Calculated properties

compound, space group, case, functional, remark, result, expt.
Ti-Pd compound Ti5Pd3, No. 123, -, vdW-DF2, doubtful: it includes the strain energy of another functional's geometry, formation energy per atom -0.39 eV atom⁻¹, -
Fe-Ni compound Fe3Ni, No. 139, -, PBEsol, -, unit cell dimension a 3.461 Å; c 7.307 Å, -
yttrium indium tin bromide YInSnBr6, No. 149, "(11-20) face, slab thickness = 3.7 Å", PBEsol, -, VBM depth below vacuum 6.11 eV, -
TiGeO4, No. 119, "(100) face, slab thickness = 3.7 Å", PBEsol, -, VBM depth below vacuum 8.18 eV, -
PdAu2Zn2, R-3m, -, PBEsol, -, theoretical band gap 0.00 eV, -
Rb2In2As2O, C2/m, -, r2SCAN, -, volume 27.8 Å³ per atom, -
vanadium manganese copper silicide V10MnCuSi4, No. 121, -, PBEsol, -, formation energy per atom -0.49 eV atom⁻¹, -
vacancy-ordered double perovskite rubidium hexabromotitanate(IV), -, -, LDA, -, formation energy per atom -1.81 eV atom⁻¹, formation enthalpy -1517 kJ/mol
La-Ni-Au compound La2Ni2Au, No. 65, "(110) face, slab thickness = 11.3 Å", PBEsol, -, E_vac − EF 2.71 eV, -
calcium ruthenium hydride Ca2RuH6, No. 225, "(111) face, slab thickness = 16.4 Å", r2SCAN+D3(BJ)-ATM, -, VBM depth below vacuum 4.07 eV, -
Sn2Si5C4Ge3, No. 8, "P on the Ge site (P_Ge) (next to 4 Si), 11.1% P doping", HISS, -, density of electronic states g(E) within roughly 0.4 eV on either side of the Fermi level 0.109 states/eV per atom, -
zirconium tantalum telluride Zr3TaTe8, No. 166, -, r2SCAN+SOC, doubtful: it includes the strain energy of another functional's geometry, formation energy per atom -0.87 eV atom⁻¹, -